Computed values

Pb3SnSe3Te (R3m) | DFT-LDA (remark: doubtful: it includes the strain energy of another functional's geometry) | formation energy: -0.44 eV/atom
Mg2HgZn2S5 (I-4m2), external pressure of 1.5 GPa | HSE06 hybrid DFT | calculated energy band gap: 2.65 eV
AgC2N3 (Pnma), under biaxial strain of +2% in the (001) plane | r2SCAN meta-GGA | lowest Γ-point phonon frequency excluding acoustic modes (imaginary reported as negative): -33.48 cm-1 | average electronic part of the relative permittivity: 3.383 | directionally averaged long-wavelength refractive index: 1.839
CaMgAgAuGa (C222_1) | PET-OMAD-S (machine-learned potential) | lowest Γ-point phonon frequency excluding acoustic modes (imaginary reported as negative): 30.19 cm-1
defect stannite ZnGa2Se4 | N12 (remark: doubtful) | average electronic part of the relative permittivity: 7.475 | directionally averaged long-wavelength refractive index: 2.734
V4ZnInN2 (P-6m2) | DFT (PBEsol) | volume: 12.1 A^3/atom
Ta2TiC3 (Immm) | DFT (PBEsol) | formation energy: -0.82 eV/atom
Ti2CuIn (P4/mmm) | PET-OMat-S (machine-learned potential) | bulk modulus B: 100 GPa